Simulation summary

isolated neutral Cl–Ga atom pair, zero of energy at infinitely separated atoms, lowest electronic state obtained; scalar-relativistic Hartree-Fock (remark: not checked against measurements); interaction energy (1.1 Å apart) 53.05 eV; interaction energy (1.2 Å apart) 34.35 eV; interaction energy (1.3 Å apart) 21.41 eV; interaction energy (1.4 Å apart) 12.55 eV; interaction energy (1.5 Å apart) 6.572 eV; interaction energy (1.6 Å apart) 2.607 eV
isolated neutral Ne–Sn atom pair, zero of energy at infinitely separated atoms, lowest electronic state obtained; scalar-relativistic Hartree-Fock (remark: not checked against measurements); interaction energy (1.8 Å apart) 2.940 eV; interaction energy (2 Å apart) 1.470 eV; interaction energy (2.2 Å apart) 0.766 eV; interaction energy (2.4 Å apart) 0.407 eV; interaction energy (2.6 Å apart) 0.217 eV; interaction energy (2.8 Å apart) 0.115 eV
isolated neutral P–Zn atom pair, zero of energy at infinitely separated atoms, lowest electronic state obtained; scalar-relativistic PBE0 (remark: not checked against measurements); interaction energy (0.5 Å apart) 875.3 eV; interaction energy (0.6 Å apart) 504.2 eV; interaction energy (0.7 Å apart) 283.7 eV; interaction energy (0.8 Å apart) 164.1 eV; interaction energy (0.9 Å apart) 99.60 eV; interaction energy (1 Å apart) 63.31 eV
isolated neutral Na–Ru atom pair, zero of energy at infinitely separated atoms, lowest electronic state obtained; scalar-relativistic ωB97M-V (remark: not checked against measurements); interaction energy (1.1 Å apart) 53.38 eV; interaction energy (1.2 Å apart) 34.50 eV; interaction energy (1.3 Å apart) 21.90 eV; interaction energy (1.4 Å apart) 14.02 eV; interaction energy (1.5 Å apart) 9.129 eV; interaction energy (1.6 Å apart) 6.100 eV
isolated neutral Sc–Zr atom pair, zero of energy at infinitely separated atoms, lowest electronic state obtained; scalar-relativistic LDA (remark: not checked against measurements); interaction energy (1.2 Å apart) 47.14 eV; interaction energy (1.3 Å apart) 28.94 eV; interaction energy (1.4 Å apart) 17.01 eV; interaction energy (1.5 Å apart) 8.993 eV; interaction energy (1.6 Å apart) 3.803 eV; interaction energy (1.8 Å apart) -1.300 eV
isolated neutral La–Lu atom pair, zero of energy at infinitely separated atoms, lowest electronic state obtained; scalar-relativistic CCSD(T) (remark: not checked against measurements); interaction energy (2 Å apart) 3.847 eV; interaction energy (2.2 Å apart) 0.631 eV; interaction energy (2.4 Å apart) -0.719 eV; interaction energy (2.6 Å apart) -1.220 eV
isolated neutral Ti–Br atom pair, zero of energy at infinitely separated atoms, lowest electronic state obtained; scalar-relativistic LDA (remark: not checked against measurements); interaction energy (2 Å apart) -3.808 eV; interaction energy (2.2 Å apart) -4.702 eV
isolated neutral Fe–As atom pair, zero of energy at infinitely separated atoms, lowest electronic state obtained; scalar-relativistic CCSD(T) (remark: not checked against measurements); interaction energy (0.9 Å apart) 167.7 eV; interaction energy (1.1 Å apart) 63.34 eV; interaction energy (1.2 Å apart) 39.46 eV; interaction energy (1.3 Å apart) 24.47 eV; interaction energy (1.4 Å apart) 14.73 eV; interaction energy (1.5 Å apart) 8.695 eV